DFT results

crystal	symmetry	case	method	remark	result
Ca<sub>4</sub>AuCu	I422, No. 97	-	DFT-PBEsol	-	elastic modulus C<sub>33</sub> 48.71 GPa; elastic modulus C<sub>44</sub> 12.47 GPa; ν<sub>VRH</sub> 0.312; polycrystalline longitudinal elastic wave velocity v<sub>l</sub> 3.649 km s⁻¹; transverse wave speed c<sub>T</sub> in a polycrystalline solid 1.908 km s⁻¹; elastic-constant Debye temperature T<sub>D</sub> 209.5 K
SrNiAlGe<sub>2</sub>	I4mm, No. 107	-	MACE-MPA-0 (machine-learned potential)	-	VRH shear modulus G 36.62 GPa; VRH Young's modulus 93.63 GPa; elastic modulus C<sub>11</sub> 116.9 GPa; elastic modulus C<sub>12</sub> 40.08 GPa; elastic modulus C<sub>13</sub> 48.62 GPa; elastic modulus C<sub>33</sub> 127.0 GPa
CdHg5S2Se4	P1	-0.5% biaxial strain in the (001) plane	DFT (r2SCAN)	-	unit-cell parameter a 7.412 Å; cell parameter along the b axis 7.417 Å; c lattice constant 7.481 Å; ρ 7.369 g/cm³; mean NN distance 2.595 Å; minimum distance from Se to its nearest neighbors 2.658 Å
SrYAuSeTe<sub>2</sub>	Cmcm, No. 63	-	r2SCAN+D3(BJ)-ATM	-	hole effective mass (harmonic mean over directions) 0.290 m₀
In<sub>3</sub>AlN<sub>4</sub>	Pm, No. 6	-	MACE-MPA-0 (machine-learned potential)	without LO-TO splitting	highest-frequency Γ mode without LO–TO splitting 638 1/cm
KBC	P-6m2	-	PBEsol+D3(BJ)	-	theoretical lowest direct bandgap 1.094 eV
InGeTe2	R-3m	+3% biaxial strain in the (0001) plane, other dimensions held	PET-OMAD-S (machine-learned potential)	-	strain energy per atom 15.55 meV atom⁻¹; mean in-plane normal stress in the tension-positive convention 2.857 GPa
CaNiBN	P4/nmm, No. 129	-	DFT (r2SCAN)	without LO-TO splitting	highest-frequency Γ mode without LO–TO splitting 1257 1/cm